First-principles data

[r2SCAN+rVV10] substrate-free film of 7 cation layers cut parallel to (0001) from a wurtzite-type ZnO crystal (P63mc), 2×2 cell, with 2 × (OH⁻ added on the positive face and H⁺ added on the negative face), doped with 1 Ga for Zn and 1 N for O per 36 Å² cell, dopants in the outermost cation layer at the polarization's positive face (remark: not checked against measurements): mean change on doping in the bond vectors of cation layer 1, counted from the polarization's positive face = 0.52 Å, mean change on doping in the bond vectors of cation layer 2, counted from the polarization's positive face = 0.12 Å, mean change on doping in the bond vectors of cation layer 3, counted from the polarization's positive face = 0.04 Å, mean change on doping in the bond vectors of cation layer 4, counted from the polarization's positive face = 0.01 Å, mean change on doping in the bond vectors of cation layer 5, counted from the polarization's positive face = 0.01 Å, mean change on doping in the bond vectors of cation layer 6, counted from the polarization's positive face = 0.00 Å
[HSE06 on r2SCAN geometries] amorphous In-Ga-O with In:Ga = 1:1, O atom (bonded to 3 Ga; 3.85 Å from the defect) at an O vacancy with one H 2.1 Å away (charge -1; as H on metal; the missing O was bonded to 3 Ga; the metals nearest to the vacant site are Ga at 1.7 Å, In at 1.7 Å, Ga at 2.7 Å, Ga at 3.3 Å and Ga at 3.4 Å) (remark: such values missed their lab check; a learned potential made the glass; metals trap two of the electrons, and in HSE06 such forms are almost never as stable as charge +1; includes a lasting rearrangement of the glass): NQCC C_Q for ¹⁷O = 5.46 MHz